Simulation summary

r2SCAN gives ordered Hf₀.₂₅Zr₀.₇₅Pt₂ in Immm, #71 an atomic volume of 17 Å³ per atom.